Simulation summary

Sr3Ag4Zn4 [Immm], neutral Sr vacancy defect / r²SCAN / total magnetic moment difference (cell with one vacancy minus perfect cell) 0.00 Bohr magnetons
BiPd2Te3 [P-3m1], (0001) surface / the study of adsorption in BEEF-vdW (on RPBE's structures) / σ_BEEF-vdW(ΔE_ads(H)) 0.12 eV / σ_BEEF-vdW(ΔE_ads(S)) 0.18 eV / BEEF-vdW error estimate for the adsorption energy of hydrogen relative to that of sulfur 0.13 eV
BiNiVO5 [P-1], neutral Ni vacancy defect / r2SCAN+U / total magnetic moment difference (cell with one vacancy minus perfect cell) 2.81 Bohr magnetons
ZnAlON [Pmc21] / HSE06+D3 / magnetic moment 0.00 μ_B/atom
LiSmS2 [R-3m] / HSE06 (remark: 4f levels left out) / calculated lowest direct bandgap 3.66 eV / calculated E_g^SOC 2.67 eV
PbTi8O3(CO3)15 [P1] / r2SCANh / volume 12.1 Å^3/atom
FeGe [C2/m], (510) surface / r²SCAN / work function 4.42 eV
Ba2YBiO6 [R-3] / r²SCAN / magnetic moment 0.00 μ_B/atom
MnPt2Se6 [C2/m] / r2SCAN+rVV10 (remark: the magnetic order is undecided) / largest site-resolved magnetic moment 3.27 Bohr magnetons / saturation magnetization 0.17 T / abs((N_↑ − N_↓)/(N_↑ + N_↓)) at E_F 95 % / energy gain of the FM state over the most stable alternative spin configuration -3 meV per magnetic atom
beta-Ti3Au [Pm-3n], (211) surface / RPBE / adsorption energy of OH calculated with the RPBE functional -2.17 eV / Cl adsorption energy (RPBE) -2.53 eV / E_ads(Cl) − E_ads(OH) (RPBE) -0.363 eV
Hg3TiO2F6 [R-3m] / HSE06+D3 / calculated VBM–CBM gap 2.61 eV
Ge3N4 [P31c], (0001) surface / HSE06, as a correction to r2SCAN+rVV10 (remark: about 0.3 eV less on a face of like energy) / ionisation energy calculated with HSE06 7.51 eV / E_vac − E_C (HSE06) 3.65 eV
MgZn2S3 [Cmc21] / r2SCAN+rVV10 / calculated lowest direct bandgap 3.24 eV
Mg4TeSe3 [R-3m] / r2SCAN+rVV10 / magnetic moment 0.00 μ_B/atom
orthorhombic Y3Ge5(011) surface / r²SCAN / surface energy per unit area 0.92 J/m2
Ni2SbTe [P-6m2] / r2SCAN+rVV10 / mass per unit volume 8.71 g/cm3 / decomposition energy (negative if stable) 33 meV per atom / crystal binding energy relative to isolated atoms 4.00 eV per atom / total DOS at the Fermi energy 0.58 per eV per atom
Mo3C2 [R-3c] / r²SCAN / formation energy -0.07 eV per atom [measured: Mo3C2 (phase not stated): formation enthalpy -64 kJ/mol]
Na2Zn2Si2O7(100) surface [Ama2] / r2SCAN+rVV10 / EA (semi-local DFT) 2.00 eV / IE (semilocal DFT) 6.02 eV
ordered Hf0.25Zr0.75 [P63/mmc] / r²SCAN / elongation of the crystal's equilibrium form 1.06 / equilibrium crystal shape (ECS) flatness 1 / largest {hkl} Wulff area fraction 44 % / ⟨γ⟩_Wulff 1.85 J/m2 / formation energy of a 5 nm nanoparticle 0.341 eV per atom / Wulff shape sphericity Ψ 0.97
Hf2Zr2C3 [C2/m] / r²SCAN / formation energy -0.95 eV per atom
Y15TiO16(O2)8(120) surface [Cm] / r²SCAN (remark: may be polar) / surface energy per unit area 0.81 J/m2
MgHgSi2As4 [I-42m] / r2SCAN+rVV10 (remark: with most of the surface rearranged) / ⟨γ⟩_Wulff 0.65 J/m2 / largest {hkl} Wulff area fraction 47 % / equilibrium crystal shape (ECS) flatness 1 / elongation of the crystal's equilibrium form 1.04 / Wulff shape sphericity Ψ 0.96 / formation energy of a 5 nm nanoparticle -0.023 eV per atom
MgNb2Ru3 [P-3m1], (10-13) surface / r²SCAN / work function 4.32 eV
Mg2Al2Se4S(0001) surface [P-3m1] / r2SCAN+rVV10 / valence band maximum below the vacuum level 5.21 eV